Formula	Symmetry	Case	Method	Lowest zone-centre optic mode frequency (negative when imaginary) [cm^-1]
tetragonal Zr2Ga intermetallic	No. 140	on the lattice of Zr2Ni	MACE-MPA-0 (machine-learned potential)	97.69